Simulation summary

DD-RSH-CAM predicts that a chlorine dopant on a selenium site (Cl(Se)) in orthorhombic Sb2Se3 (4c site, 3-fold coordinated by antimony, average site–Sb distance 2.76 Å) (remark: a lower state may be missing; this method missed its lab check) has a most positive thermodynamically stable charge state of 1 e and a lowest stable defect charge state of -1 e.
DD-RSH-CAM predicts that Bi on Ga's site in Ga3AlP4 (P-43m) (an ordered alloy) (remark: a further charge may be stable) has a most positive thermodynamically stable charge state of 2 e and a lowest stable defect charge state of 0.00 e.
r2SCAN with HSE06 band edges gives a tungsten dopant on a barium site (W(Ba)) in rhombohedral BaTiO3 (R3m, No. 160) (remark: a further charge may be stable) a most positive thermodynamically stable charge state of 4 e and a lowest stable defect charge state of 1 e.
r2SCAN+rVV10 with HSE06 band edges gives a hafnium dopant on a magnesium site (Hf(Mg)) in tetragonal ordered Mg0.5Zn0.5Se (P-4m2, No. 115) (atomically ordered alloy) a most positive thermodynamically stable charge state of 2 e and a lowest stable defect charge state of 0.00 e.
DD-RSH-CAM gives an antimony dopant on a sulfur site (Sb(S)) in galena (PbS) (Fm-3m, No. 225) (remark: this method missed its lab check) a most positive thermodynamically stable charge state of 0.00 e and a lowest stable defect charge state of -1 e.
r2SCAN with HSE06 band edges gives a Fe atom occupying a Dy lattice site in cubic Dy2O3 (Wyckoff 8a site, 6-fold coordinated by O, mean neighbour distance 2.28 Å) (remark: this method missed its lab check) a most positive thermodynamically stable charge state of 2 e.
r2SCAN with HSE06 band edges predicts that a tantalum interstitial defect (Ta(i)) in cubic La2O3 (Ia-3, No. 206) (remark: a lower state may be missing) has a most positive thermodynamically stable charge state of 5 e and a lowest stable defect charge state of -1 e.
DD-RSH-CAM gives a cadmium dopant on an aluminum site (Cd(Al)) in AlSb (remark: a further charge may be stable; this method missed its lab check) a most positive thermodynamically stable charge state of 0.00 e and a lowest stable defect charge state of -1 e.
r2SCAN with HSE06 band edges predicts that a nickel dopant on a zinc site (Ni(Zn)) in cubic ordered Mg0.25Zn0.75Se (P-43m, No. 215) (atomically ordered alloy) (remark: this method missed its lab check) has a most positive thermodynamically stable charge state of 1 e and a lowest stable defect charge state of -1 e.
r2SCAN with HSE06 band edges gives a rhenium dopant on a zirconium site (Re(Zr)) in ordered Hf0.5Zr0.5O2 (P2_1, No. 4) (atomically ordered alloy) (remark: a further charge may be stable) a most positive thermodynamically stable charge state of 3 e and a lowest stable defect charge state of -5 e.
r2SCAN with HSE06 band edges predicts that a silicon dopant on an oxygen site (Si(O)) in argutite (GeO2) (remark: a further charge may be stable) has a most positive thermodynamically stable charge state of 6 e.
DD-RSH-CAM gives a tantalum dopant on a germanium site (Ta(Ge)) in triclinic ordered GeSe0.75S0.25 (P-1, No. 2) (ordered alloy, host site 2i (neighbors: 1 × S, 2 × Se, ⟨d⟩ = 2.53 Å)) (remark: a charge may not be stable) a most positive thermodynamically stable charge state of 3 e and a lowest stable defect charge state of -2 e.
DD-RSH-CAM gives B on O's site in ZrSiO4 (I41/amd) (remark: a further charge may be stable) a most positive thermodynamically stable charge state of 5 e.
hybrid DFT (HSE06) gives an erbium dopant on a titanium site (Er(Ti)) in cubic SrTiO3 (Pm-3m, No. 221) (remark: not checked against measurements) a most positive thermodynamically stable charge state of 1 e and a lowest stable defect charge state of -1 e.
DD-RSH-CAM gives a cerium dopant on an aluminum site (Ce(Al)) in yttrium aluminum garnet (Y3Al5O12) (lattice site of multiplicity 16 and Wyckoff letter a, bonded to 6 O, bond lengths averaging 1.92 Å) (remark: not checked against measurements) a most positive thermodynamically stable charge state of 1 e.
DD-RSH-CAM gives a lead dopant on an aluminum site (Pb(Al)) in MgAl2O4 spinel (remark: a further charge may be stable; this method missed its lab check) a most positive thermodynamically stable charge state of 1 e and a lowest stable defect charge state of -3 e.
DD-RSH-CAM gives interstitial F in BiSbTe3 (P2/m) (an ordered alloy) (remark: a lower state may be missing; a charge may not be stable; a further charge may be stable; this method missed its lab check) a most positive thermodynamically stable charge state of 1 e and a lowest stable defect charge state of -1 e.
hybrid DFT (HSE06) predicts that interstitial C in luzonite Ga3AlAs4 (P-43m) (an ordered alloy) (remark: a lower state may be missing; this method missed its lab check) has a most positive thermodynamically stable charge state of 1 e.
DD-RSH-CAM gives a palladium dopant on a boron site (Pd(B)) in cubic BAs a most positive thermodynamically stable charge state of 1 e and a lowest stable defect charge state of -1 e.
r2SCAN with HSE06 band edges predicts that a boron dopant on a strontium site (B(Sr)) in Aurivillius-phase SrBi2Ta2O9 (Cmc2_1, No. 36) (remark: this method missed its lab check) has a most positive thermodynamically stable charge state of 1 e and a lowest stable defect charge state of 0.00 e.
r2SCAN+rVV10 with HSE06 band edges predicts that a molybdenum dopant on an antimony site (Mo(Sb)) in stibnite Sb2S3 (4c site, 5-fold coordinated by sulfur, average site–S distance 2.70 Å) (remark: a further charge may be stable) has a most positive thermodynamically stable charge state of 3 e.
DD-RSH-CAM predicts that a strontium dopant on an indium site (Sr(In)) in tetragonal ordered In0.5Al0.5P (P-4m2, No. 115) (remark: this method missed its lab check) has a most positive thermodynamically stable charge state of 2 e and a lowest stable defect charge state of -1 e.
DD-RSH-CAM predicts that a nickel interstitial defect (Ni(i)) in cubic Y2O3 (Ia-3, No. 206) (remark: a lower state may be missing; the carriers may be the host's own; a charge may not be stable; a further charge may be stable; this method missed its lab check) has a most positive thermodynamically stable charge state of 4 e.
r2SCAN with HSE06 band edges predicts that a nickel interstitial defect (Ni(i)) in cubic ordered Ga0.25Al0.75P (P-43m, No. 215) (atomically ordered alloy) (remark: a lower state may be missing; a charge may not be stable) has a most positive thermodynamically stable charge state of 2 e.
hybrid DFT (HSE06) predicts that a potassium interstitial defect (K(i)) in sphalerite (ZnS) (remark: a lower state may be missing; a further charge may be stable; this method missed its lab check) has a most positive thermodynamically stable charge state of 1 e and a lowest stable defect charge state of 0.00 e.
r2SCAN with HSE06 band edges gives an iridium dopant on a carbon site (Ir(C)) in orthorhombic Si2CN4 (Aea2, No. 41) (remark: a charge may not be stable; the carriers may be the host's own; a further charge may be stable) a most positive thermodynamically stable charge state of 2 e and a lowest stable defect charge state of -4 e.
hybrid DFT (HSE06) predicts that a beryllium dopant on an aluminum site (Be(Al)) in monoclinic Al7BN8 (Cm, No. 8) (alloy with ordered site occupancy, 4b crystallographic site with 4 adjacent nitrogen atoms, 1.90 Å away on average) (remark: not checked against measurements) has a most positive thermodynamically stable charge state of 2 e and a lowest stable defect charge state of -1 e.